Calculated properties

## N vacancy with 2 H atoms added near the interface between Si$_{3}$N$_{4}$ and Si(001), 3.7 Å into the amorphous Si3N4 from interface 1
TASK results
remark: one site in one model; one charge is only metastable; the glass itself may hold the carrier; the passivant doesn't stay bonded at the defect; the defect moves or rebonds away from this site; the same calculation in HSE06 missed its lab check
transition level above valence band of Si (+3/+1): -0.84 eV

## gas-phase dissociative electron attachment e⁻ + BCl2(NHtBu) → BCl(NHtBu)⁻ + Cl
CCSD(T)//ωB97X-D3(BJ) results
remark: not checked against measurements
thermochemical threshold energy at 0 K: 4.36 eV

## clean W(100), one impact of a neutral 25 eV He atom, incident along the normal, on a line that passes 0.93 Å from W at the top and 1.44 Å from W 1.5 Å below the top, slab at 0 K, at the moment of the greatest force on the projectile
PBEsol on r²SCAN geometries results
remark: not checked against measurements; one trajectory, not a mean
potential energy (relative to the slab at rest and the projectile far away): 21.34 eV

## gallium(III) nitride, Ca-vacancy pair (Ca$_{\mathrm{Ga}}$–Vac$_{\mathrm{N}}$), charge +1, spin 1/2, about Cs symmetry, nucleus: Ga with 4 N at 1.92 to 1.98 Å, 3.02 Å from the atom with the most spin, mean of 2 alike
HSE06 results
remark: rough, as it's sensitive to the k-mesh; the isotropic part lacks core polarization
isotropic ⁶⁹Ga hyperfine coupling a: 23.7 MHz
axial ⁶⁹Ga hyperfine coupling b (A∥ = a + 2b): 1.92 MHz

## HfO$_{2}$/SiO$_{2}$/Si(110), Si dangling bond (backed by three Si, a centre of the Pb family) near the interface, 0.9 Å into the Si from interface 1, the upper (110) face of Si against SiO2, total charge 0, reaction: Si• + H2 → Si-H + H
r²SCAN+rVV10 results
remark: one path at one site in one model; the same calculation in HSE06 missed its lab check
reaction energy from separated reactants to separated products: 1.63 eV

## clean Ru(0001), Mo atom (bonded to 8 C, and to 4 Ru of the surface) of intact adsorbed Mo(C6H6)2, coverage 0.99 per nm²
RPBE ΔSCF on r²SCAN+rVV10 geometries results
remark: not checked against measurements; partly dissociated, with a bond stretched by over 18%; at best metastable, as a reacted form is lower; less sure for a transition metal in a compound
core-level Mo 3d5/2 binding-energy shift (relative to Mo bonded to 12 C in gaseous Mo(C6H6)2, after adding the adsorbate-free surface's work function): 0.35 eV

## β-Si$_{3}$N$_{4}$(0001) (NH$_{2}$: 6.0/nm², NH: 6.0/nm²), reaction N-H* + Sn(tBu)(NMe2)3 → N-Sn(tBu)(NMe2)2* + HNMe2 (first ligand exchange), 1.50 nm² cell
r²SCAN+rVV10 results
H-N distance at the transition state (a bond that the reaction forms): 1.19 Å
Sn-N distance at the transition state (a bond that the reaction forms): 2.58 Å
N-H distance at the transition state (a bond that the reaction breaks): 1.45 Å
Sn-N distance at the transition state (a bond that the reaction breaks): 2.19 Å
lower bound on the transition state's imaginary frequency: 830 cm-1

## BCl3 adsorbed on bare tetragonal SrTiO3(001), SrO-ended, coverage 0.83 per nm², intact
r²SCAN+rVV10 results
remark: the real surface's reconstruction is left out
shortest bond from adsorbate Cl to surface Sr: 2.98 Å
shortest bond from adsorbate B to surface O: 1.34 Å
largest change in B-Cl bond length on adsorption: 0.240 Å